Computed values

r²SCAN predicts that an interstitial magnesium atom in hexagonal perovskite Ru2CaBa3O9 has a binding energy of a single interstitial Mg atom of 0.52 eV, a voltage for inserting one magnesium atom of 0.26 V, a change in cell volume induced by one extra magnesium atom of 18.0 Å3 and a net cell magnetic moment change ΔM for one added Mg atom of 0.00 Bohr magnetons.
r²SCAN+rVV10 gives interstitial Mg in Zn3Te2Se (Cc) (remark: may include the filling of a band) a binding energy of a single interstitial Mg atom of -3.08 eV and a voltage for inserting one magnesium atom of -1.54 V.